DFT results

crystal  symmetry  case  experiment  method  remark  result
delta-WC  -  ε_[11-20] = -1.5%, uniaxial  unstrained WC (P-6m2): band gap 0 eV (a metal, no gap)  LAK  -  computed E_g 0.00 eV
La4Zn3  R-3, no. 148  -  -  PBEsol  -  mean density of states in a window of roughly ±0.4 eV centred on E_F 1.103 states/eV per atom; isotropic shear modulus μ (Hill approximation) 16.09 GPa; Young's modulus E in the Hill approximation 43.26 GPa; C11 71.90 GPa; C12 34.81 GPa; C13 31.23 GPa
LaAuSe2  Pc, no. 7  -  -  MACE-MPA-0+D3(BJ) (machine-learned potential)  -  volume per atom 30.2 Å3/atom
Ge6Si5C3  Cm, no. 8  ε_[001] = -2%, uniaxial  -  PBEsol  -  volume per atom 16.5 Å3/atom
KSrHfNbO6  F-43m  -  -  SCAN  -  volume per atom 13.2 Å3/atom
Sc2ZnSb4  P-4m2, no. 115  (001) in-plane biaxial strain of -1.6%  -  r2SCAN  -  volume per atom 24.1 Å3/atom
Ti2VTe4  P-1, no. 2  -  -  PET-OMat-S (machine-learned potential)  -  volume per atom 24.1 Å3/atom
RaN2  C2/c, no. 15  (010) in-plane biaxial strain of +1.5%  -  TPSS  -  mean density of states in a window of roughly ±0.2 eV centred on E_F 0.584 states/eV per atom
PtNb2S6  C2/m, no. 12  at 3 GPa  -  GFN1-xTB (tight binding)  -  mean density of states in a window of roughly ±0.2 eV centred on E_F 0.353 states/eV per atom
MgCdBeZnS4  I-4  -  -  PBEsol  -  computed E_g 2.46 eV
TiNbCo5Al  Pmm2, no. 25  -  -  PET-OMat-S (machine-learned potential)  without LO-TO splitting  highest-frequency Γ mode without LO–TO splitting 348 cm⁻¹
LiAgAl2Sn2Se8  Imm2, no. 44  ε_[001] = +0.5%, uniaxial  -  HSE12s  -  computed E_g 0.82 eV
Hg2Sn2AsSb3  Cm  -  -  PBEsol+D3(BJ)  doubtful: it includes the strain energy of another functional's geometry  relative energy vs. C2 ordering 25.87 meV/atom
LaLuCu2O5  Cm  +2.4% uniaxial strain along [010]  -  PBEsol  -  volume per atom 12.9 Å3/atom
Nb3Ru  Pm-3n  -  -  PBEsol  doubtful: two programs disagree under PBEsol  RI at 589 nm 4.075
Ba9Ge4O  I4/m  +1.5% uniaxial strain along [001], other dimensions held  -  HSE06  -  average nearest-neighbor distance ⟨d_NN⟩ 3.074 angstrom; minimum first-shell distance around O 2.714 angstrom; longest O–X distance (X = first-shell neighbor) 2.833 angstrom
La2S2HF  P-6m2, no. 187  -  -  HSE06  -  Debye temperature Θ_D from the average sound velocity 385.2 K
ZrZn2Sb  I-4m2  -  -  HSE06  -  computed E_g 0.00 eV
SrLi4Ge3  P4/mmm, no. 123  -  -  r²SCAN+D3(BJ)  -  computed E_g 0.00 eV
Ag2ZnBr4  Aem2, no. 39  -  -  PET-MAD-S 1.6 (machine-learned potential)  -  lowest Γ-point phonon frequency excluding acoustic modes (imaginary reported as negative) 10.44 cm⁻¹
MnRu3Al2  P4/mmm  -  -  PBEsol  not the ground state  mean density of states in a window of roughly ±0.2 eV centred on E_F 0.644 states/eV per atom; spin polarization near the Fermi level 29.47 %; largest local magnetic moment (spin contribution) 2.461 μ_B; M_orb for the most magnetic atomic species 0.026 μ_B
HfPtNi4  F-43m  +1.12% shear strain between [001] and [110]  -  r2SCAN  -  mean density of states in a window of roughly ±0.2 eV centred on E_F 0.905 states/eV per atom; elastic strain energy 0.534 meV/atom; shear stress 1.244 GPa
1T-NbS2  -  ε_[0001] = -1.5%, uniaxial  -  LDA  -  mean density of states in a window of roughly ±0.2 eV centred on E_F 0.620 states/eV per atom; average band velocity magnitude at E_F 4.391 10⁵ m/s
NbCo4Ge3  I4/mmm  -  -  PBEsol  -  C13 179.4 GPa; C33 273.4 GPa; C44 37.62 GPa; largest local magnetic moment (spin contribution) 0.586 μ_B; Poisson's ratio (Voigt–Reuss–Hill average) 0.392; isotropic aggregate V_P 5.379 km/s